First-principles data

r2SCAN meta-GGA run on trigonal PdGeTeO6 (P312) finished: calculated band gap = 1.89 eV
HSE06 hybrid DFT run on V2SiO6 (P42/mnm) finished: calculated band gap = 2.62 eV
r2SCAN+rVV10 run on monoclinic CuAgSF6 (P21) finished: calculated band gap = 0.34 eV
r2SCAN+rVV10 run on triclinic CuNbSiSb (P1) finished: calculated band gap = 0.00 eV
r2SCAN meta-GGA run on monoclinic Nb3N4 (C2/m) finished: calculated band gap = 0.00 eV
r2SCAN+rVV10 run on trigonal Cr3ScAs3 (P3m1) finished: calculated band gap = 0.00 eV
HSE06 hybrid DFT run on tetragonal BeLi2SiO4 (I-4) finished: calculated band gap = 8.28 eV
HSE06 hybrid DFT run on rhombohedral AlSbO4 (R32) finished: calculated band gap = 3.70 eV